First-principles data

MgIn₂GeN₄(102) surface [I-42m] by r2SCAN+rVV10 -> ionization energy 5.10 eV
BiVO4 [Pbcn], (010) surface by r2SCAN meta-GGA -> ionization energy 7.70 eV